Simulation summary

Pt2BiSb (P-6m2), neutral point defect V_Bi, simulation box of 32 atoms | r²SCAN+SOC | density of states within about 0.4 eV of the Fermi level 0.494 states/eV per atom
Ta2Ti2Mo5 (Fmm2) | SCAN+rVV10 | density of states within about 0.4 eV of the Fermi level 0.929 states/eV per atom
Zr3NbFe4P4 (Pm) | GGA-PBEsol | density of states within about 0.4 eV of the Fermi level 0.684 states/eV per atom | shear modulus (Hill average) 136.2 GPa | Young's modulus (Hill average) 341.2 GPa | highest zone-centre vibration of the computed cell 434.7 cm⁻¹ | energy of mixing from ZrFeP and NbFeP in the Pnma structure 2.962 meV/atom | Poisson's ratio (Hill average) 0.252
TaSn3S7Se (P3m1) | HSE06+D3(BJ) | density of states within about 0.4 eV of the Fermi level 0.152 states/eV per atom
PdF5 (C2/c), neutral point defect H_i, simulation box of 36 atoms | HISS | density of states within about 0.4 eV of the Fermi level 0.371 states/eV per atom
CoPtNi3Al3 (Pm) | AM05 | density of states within about 0.4 eV of the Fermi level 0.623 states/eV per atom
Y2RhSi2 (C2/m), neutral point defect V_Si (next to 3 Rh, 1 Si and 5 Y), simulation box of 30 atoms | GGA-PBEsol | density of states within about 0.4 eV of the Fermi level 0.622 states/eV per atom
ordered Zr2.5Ti2.5Ge3 (Amm2), neutral point defect V_Zr (next to 5 Ge, 5 Ti and 5 Zr), simulation box of 32 atoms | vdW-DF2 | density of states within about 0.4 eV of the Fermi level 0.700 states/eV per atom
Hf3S5Te (P3m1) | HSE06+D3(BJ) (remark: doubtful) | density of states within about 0.4 eV of the Fermi level 0.138 states/eV per atom
ordered HfTaTe0.75Se0.25 (I4mm) | rVV10 | density of states within about 0.4 eV of the Fermi level 0.639 states/eV per atom | energy of mixing from HfTaSe and HfTaTe in the P4/nmm structure 2.925 meV/atom
ordered W0.2Mo0.8Rh (P4/mmm), point defect Hf_Mo (site 2 of 2), 12.5% Hf doping | r²SCAN | density of states within about 0.4 eV of the Fermi level 0.646 states/eV per atom
Sr2Pd3AsP2 (Immm), neutral Sr vacancy (next to 4 As, 2 P and 8 Pd), 32-atom cell | r²SCAN | density of states within about 0.4 eV of the Fermi level 0.414 states/eV per atom
Ca3ZnAl3Ge2 (P-62m), neutral point defect Zn_Ge, simulation box of 27 atoms | r²SCAN | density of states within about 0.4 eV of the Fermi level 0.305 states/eV per atom
NbW3S6Se2 (P3m1), point defect Cl_Se (site 2 of 2), 1/8 substitution | DFT-LDA | density of states within about 0.4 eV of the Fermi level 0.297 states/eV per atom
ordered HfPdCuIn0.5Ga0.5 (P-4m2), neutral point defect V_Hf (14-fold site), simulation box of 32 atoms | r²SCAN+SOC | density of states within about 0.4 eV of the Fermi level 0.406 states/eV per atom
Ta2Ti6Si5Ge3 (Pm), Zr substituting for Ta (next to 3 Ge, 5 Si, 2 Ta and 2 Ti), 1 in 4 | r²SCAN+SOC | density of states within about 0.4 eV of the Fermi level 0.528 states/eV per atom